Computed values

With r2SCAN ΔSCF on r2SCAN+rVV10 geometries, we obtain for a surface O atom (bonded to 4 La; 0.6 Å below the adsorbate-free surface's top heavy atom) beside intact adsorbed pyridine on bare h-La₂O₃(0001) (adsorbate coverage of 0.83 per nm²) (remark: its lab check passed, but had no case like this; a little less sure, as it converged slowly) a BE(O 1s) relative to E_vac of the surface prior to adsorption (single-line experimental calibration) of 532.99 eV.

Calculations on an O vacancy with added NH near the interface of SiO2 on Si0.5Ge0.5(001) strained to Si (located in Si₀.₅Ge₀.₅, interface 1 at a distance of 0.3 Å) with r2SCAN (remark: one site in one model; shallow levels aren't counted) yield a charge state with the lowest formation energy at every Fermi level in the Si₀.₅Ge₀.₅ gap of 0.00 e.

With HSE06, we obtain for C replacing O, plus added F, near the interface of an amorphous SiO₂ layer on amorphous InGaZnO₄ (in the amorphous InGaZnO₄, 1.7 Å away from interface 1) (remark: one site in one model; the passivant doesn't stay bonded at the defect) a total spin magnetisation in charge state +3 of 0.00 μB.

With r2SCAN+rVV10 on r2SCAN geometries, we obtain for the recoil ejection of Mo from the surface of initially bare Mo(110), then modified (added Cl: 4.8 per nm²) (kick along the outward normal to the Mo atom, which has 10 Mo-Mo and 2 Mo-Cl bonds to the surface and lies 1.82 Å below the highest atom, 0.84 nm² cell at 0 K) (remark: the same calculation in r2SCAN missed its lab check on differences between elements' cohesive energies) an energy to remove a neutral Mo atom to infinity without relaxation of 7.35 eV.